DFT results

- amorphous In-Ga mixed oxide with a molar In-to-Ga ratio of 1:1, In atom (neighbours O at 2.05, 2.06, 2.10, 2.27 and 2.30 Å; nearest metal Ga at 2.90 Å; 3.81 Å from the defect) at an O vacancy (charge +1; the missing O was bonded to 1 In and 2 Ga; nearest metals Ga at 1.6 Å, In at 2.1 Å, Ga at 2.8 Å, In at 3.4 Å and Ga at 3.5 Å): LAK on r²SCAN geometries (remark: not checked against measurements; a learned potential made the glass; the isotropic part lacks core polarization) isotropic ¹¹⁵In hyperfine coupling 83.0 MHz, principal ¹¹⁵In hyperfine value (smallest in size) 81.0 MHz, principal ¹¹⁵In hyperfine value (middle in size) 82.0 MHz, principal ¹¹⁵In hyperfine value (largest in size) 87.0 MHz
- amorphous In-Ga-Zn oxide (In:Ga:Zn = 2:3:1), In atom (neighbours O at 2.11, 2.12, 2.14, 2.17 and 2.28 Å; nearest metal Ga at 3.11 Å; 4.2 Å from the defect) at an O vacancy with one H 2.3 Å away (charge 0; as H on metal; the missing O was bonded to 2 In and 1 Ga; the metals nearest to the vacant site are Ga at 1.7 Å, In at 1.8 Å, In at 2.5 Å, Ga at 2.9 Å and Zn at 3.1 Å): DFT (r2SCAN) (remark: not checked against measurements; a learned potential made the glass; this method's Ga and In couplings were 30 to 70% too small in two measured radicals; the isotropic part lacks core polarization; this form is never the stable one in HSE06) isotropic ¹¹⁵In hyperfine coupling 70.0 MHz, principal ¹¹⁵In hyperfine value (smallest in size) 68.0 MHz, principal ¹¹⁵In hyperfine value (middle in size) 68.3 MHz, principal ¹¹⁵In hyperfine value (largest in size) 73.7 MHz
- amorphous phase of In-Ga-Zn-O with 2:1:2 cation stoichiometry, In atom (neighbours O at 2.02, 2.08, 2.08 and 2.09 Å; nearest metal Ga at 3.17 Å; 6.15 Å from the defect) at an O vacancy holding one H (charge 0; as H on metal; the missing O was bonded to 2 In and 1 Ga; nearest metals Ga at 1.6 Å, In at 1.7 Å, Ga at 3.3 Å, In at 3.4 Å and Zn at 3.5 Å): HSE06 on r²SCAN geometries (remark: not checked against measurements; a learned potential made the glass; it may ionize in a larger cell; this method's Ga and In couplings were 30 to 70% too small in two measured radicals; the isotropic part lacks core polarization; this form is never the stable one in HSE06) isotropic ¹¹⁵In hyperfine coupling 28.2 MHz, principal ¹¹⁵In hyperfine value (smallest in size) 27.4 MHz, principal ¹¹⁵In hyperfine value (middle in size) 27.4 MHz, principal ¹¹⁵In hyperfine value (largest in size) 29.7 MHz
- In2O3 in the amorphous phase, In atom (neighbours O at 2.01, 2.10, 2.12 and 2.65 Å; nearest metal In at 3.09 Å; 2.46 Å from the defect) with the most spin in its sphere at an O vacancy holding one H (charge 0; as H on metal; the missing O was bonded to 4 In; nearest metals In at 2.4 Å, In at 2.5 Å, In at 2.5 Å, In at 2.5 Å and In at 2.6 Å): LAK on r²SCAN geometries (remark: not checked against measurements; a learned potential made the glass; it may ionize in a larger cell; the isotropic part lacks core polarization; this form is never the stable one in HSE06) isotropic ¹¹⁵In hyperfine coupling 3417 MHz, principal ¹¹⁵In hyperfine value (smallest in size) 3329 MHz, principal ¹¹⁵In hyperfine value (middle in size) 3332 MHz, principal ¹¹⁵In hyperfine value (largest in size) 3591 MHz
- amorphous In-Ga-Zn oxide (In:Ga:Zn = 5:1:3), metal with the most spin at an O vacancy holding one H (charge 0; with one electron trapped on metals): HSE06 on r²SCAN geometries (remark: not checked against measurements; a learned potential made the glass; this method's Ga and In couplings were 30 to 70% too small in two measured radicals; the isotropic part lacks core polarization; such forms are almost never the stable ones; some sites may ionize in a larger cell; some sites aren't minima in HSE06; some sites ionize in HSE06) isotropic ¹¹⁵In hyperfine coupling (mean over 4 sites where that is In) 3406 MHz, isotropic ¹¹⁵In hyperfine coupling (lowest of 4 sites where that is In) 1559 MHz, isotropic ¹¹⁵In hyperfine coupling (highest of 4 sites where that is In) 5499 MHz, scatter (1σ) of the isotropic ¹¹⁵In hyperfine coupling (over 4 sites where that is In) 1619 MHz
- amorphous phase of In-Ga-Zn-O with 10:1:1 cation stoichiometry, In atom (neighbours O at 2.03, 2.22, 2.29 and 2.30 Å; nearest metal In at 3.06 Å; 3.48 Å from the defect) with the most spin in its sphere at an O vacancy holding one H (charge 0; as H on metal; the missing O was bonded to 2 In and 1 Ga; nearest metals Ga at 2.1 Å, In at 2.4 Å, In at 2.8 Å, In at 3.2 Å and In at 3.5 Å): LAK on r²SCAN geometries (remark: not checked against measurements; a learned potential made the glass; it may ionize in a larger cell; the isotropic part lacks core polarization; this form is never the stable one in HSE06) isotropic ¹¹⁵In hyperfine coupling 6506 MHz, principal ¹¹⁵In hyperfine value (smallest in size) 6407 MHz, principal ¹¹⁵In hyperfine value (middle in size) 6415 MHz, principal ¹¹⁵In hyperfine value (largest in size) 6695 MHz
- amorphous phase of In-Ga-Zn-O with 1:2:1 cation stoichiometry, In atom (neighbours O at 2.12, 2.12, 2.15 and 2.23 Å; H at 2.29 Å; nearest metal Ga at 3.10 Å; 2.07 Å from the defect) with the most spin in its sphere at an O vacancy holding one H (charge 0; as H on metal; the missing O was bonded to 2 In and 1 Ga; nearest metals Ga at 2.0 Å, In at 2.1 Å, In at 2.2 Å, In at 3.2 Å and Zn at 3.3 Å): LAK on r²SCAN geometries (remark: not checked against measurements; a learned potential made the glass; it may ionize in a larger cell; the isotropic part lacks core polarization; this form is never the stable one in HSE06) isotropic ¹¹⁵In hyperfine coupling 3704 MHz, principal ¹¹⁵In hyperfine value (smallest in size) 3642 MHz, principal ¹¹⁵In hyperfine value (middle in size) 3648 MHz, principal ¹¹⁵In hyperfine value (largest in size) 3821 MHz
- amorphous InGaZnO4, In atom (neighbours O at 2.05, 2.12, 2.23 and 2.29 Å; nearest metal Zn at 3.17 Å; 3.93 Å from the defect) at an O vacancy holding one H (charge 0; as H on metal; the missing O was bonded to 3 In; nearest metals In at 2.0 Å, In at 2.2 Å, In at 2.3 Å, Zn at 3.1 Å and In at 3.1 Å): HSE06 on r²SCAN geometries (remark: not checked against measurements; a learned potential made the glass; the structure isn't a minimum in HSE06; it may ionize in a larger cell; this method's Ga and In couplings were 30 to 70% too small in two measured radicals; the isotropic part lacks core polarization; this form is never the stable one in HSE06) isotropic ¹¹⁵In hyperfine coupling 799 MHz, principal ¹¹⁵In hyperfine value (smallest in size) 770 MHz, principal ¹¹⁵In hyperfine value (middle in size) 774 MHz, principal ¹¹⁵In hyperfine value (largest in size) 853 MHz
- amorphous In-Ga mixed oxide with a molar In-to-Ga ratio of 3:1, In atom (neighbours O at 2.08, 2.12, 2.15, 2.20 and 2.43 Å; nearest metal Ga at 3.12 Å; 2.33 Å from the defect) at an O vacancy with one H 2.6 Å away (charge 0; as H on metal; the missing O was bonded to 2 In and 1 Ga; the metals nearest to the vacant site are Ga at 1.9 Å, In at 2.3 Å, In at 2.3 Å, Ga at 3.0 Å and In at 3.4 Å): DFT (r2SCAN) (remark: not checked against measurements; a learned potential made the glass; this method's Ga and In couplings were 30 to 70% too small in two measured radicals; the isotropic part lacks core polarization; this form is never the stable one in HSE06) isotropic ¹¹⁵In hyperfine coupling 208 MHz, principal ¹¹⁵In hyperfine value (smallest in size) 198 MHz, principal ¹¹⁵In hyperfine value (middle in size) 199 MHz, principal ¹¹⁵In hyperfine value (largest in size) 226 MHz
- amorphous In-Ga-Zn oxide (In:Ga:Zn = 3:1:1), In atom (neighbours O at 2.13, 2.16, 2.19, 2.20, 2.22 and 2.53 Å; nearest metal Zn at 3.24 Å; 5.16 Å from the defect) at an O vacancy holding one H (charge 0; as H on metal; the missing O was bonded to 2 In and 1 Zn; nearest metals In at 1.9 Å, Zn at 2.0 Å, In at 2.5 Å, Ga at 3.3 Å and In at 3.5 Å): HSE06 on r²SCAN geometries (remark: not checked against measurements; a learned potential made the glass; it may ionize in a larger cell; this method's Ga and In couplings were 30 to 70% too small in two measured radicals; the isotropic part lacks core polarization; this form is never the stable one in HSE06) isotropic ¹¹⁵In hyperfine coupling 119 MHz, principal ¹¹⁵In hyperfine value (smallest in size) 117 MHz, principal ¹¹⁵In hyperfine value (middle in size) 117 MHz, principal ¹¹⁵In hyperfine value (largest in size) 124 MHz
- amorphous phase of In-Ga-Zn-O with 1:3:2 cation stoichiometry, In atom (neighbours O at 2.07, 2.13, 2.16, 2.17 and 2.22 Å; nearest metal Ga at 2.97 Å; 5.39 Å from the defect) at an O vacancy with one H 3.9 Å away (charge 0; as H on metal; the missing O was bonded to 2 Ga and 1 Zn; the metals nearest to the vacant site are Zn at 1.4 Å, Ga at 1.9 Å, Ga at 2.3 Å, Zn at 3.1 Å and Zn at 3.7 Å): LAK on r²SCAN geometries (remark: not checked against measurements; a learned potential made the glass; the isotropic part lacks core polarization; this form is never the stable one in HSE06) isotropic ¹¹⁵In hyperfine coupling 34.4 MHz, principal ¹¹⁵In hyperfine value (smallest in size) 31.9 MHz, principal ¹¹⁵In hyperfine value (middle in size) 32.1 MHz, principal ¹¹⁵In hyperfine value (largest in size) 39.1 MHz
- amorphous In-Zn oxide (In:Zn = 2:1), In atom (neighbours O at 2.01, 2.07, 2.11 and 2.44 Å; H at 1.82 Å; nearest metal Zn at 2.97 Å; 1.82 Å from the defect) at an O vacancy holding one H (charge 0; as H on metal; the missing O was bonded to 3 In; nearest metals In at 2.1 Å, In at 2.2 Å, In at 2.8 Å, In at 2.9 Å and In at 3.5 Å): DFT (r2SCAN) (remark: not checked against measurements; a learned potential made the glass; the structure isn't a minimum in HSE06; this method's Ga and In couplings were 30 to 70% too small in two measured radicals; the isotropic part lacks core polarization; this form is never the stable one in HSE06) isotropic ¹¹⁵In hyperfine coupling 64.8 MHz, principal ¹¹⁵In hyperfine value (smallest in size) 60.3 MHz, principal ¹¹⁵In hyperfine value (middle in size) 60.8 MHz, principal ¹¹⁵In hyperfine value (largest in size) 73.3 MHz
- amorphous phase of In-Ga-Zn-O with 5:1:6 cation stoichiometry, In atom (neighbours O at 2.04, 2.11 and 2.11 Å; nearest metal Zn at 2.97 Å; 1.75 Å from the defect) with the most spin in its sphere at an O vacancy holding one H (charge 0; as H on metal; the missing O was bonded to 2 In and 2 Zn; nearest metals In at 1.7 Å, In at 2.1 Å, Zn at 2.5 Å, Zn at 2.7 Å and Zn at 2.9 Å): LAK on r²SCAN geometries (remark: not checked against measurements; a learned potential made the glass; it may ionize in a larger cell; the isotropic part lacks core polarization; this form is never the stable one in HSE06) isotropic ¹¹⁵In hyperfine coupling 4528 MHz, principal ¹¹⁵In hyperfine value (smallest in size) 4422 MHz, principal ¹¹⁵In hyperfine value (middle in size) 4425 MHz, principal ¹¹⁵In hyperfine value (largest in size) 4737 MHz
- amorphous In-Ga oxide (In:Ga = 1:2), In atom (neighbours O at 2.04, 2.05, 2.08 and 2.13 Å; nearest metal Ga at 3.12 Å; 5.6 Å from the defect) at an O vacancy (charge +1; the missing O was bonded to 1 In and 2 Ga; nearest metals Ga at 2.0 Å, In at 2.0 Å, Ga at 2.5 Å, Ga at 3.0 Å and Ga at 3.4 Å): DFT (r2SCAN) (remark: not checked against measurements; a learned potential made the glass; this method's Ga and In couplings were 30 to 70% too small in two measured radicals; the isotropic part lacks core polarization; this form is never the stable one in HSE06) isotropic ¹¹⁵In hyperfine coupling 89.4 MHz, principal ¹¹⁵In hyperfine value (smallest in size) 87.8 MHz, principal ¹¹⁵In hyperfine value (middle in size) 88.2 MHz, principal ¹¹⁵In hyperfine value (largest in size) 92.4 MHz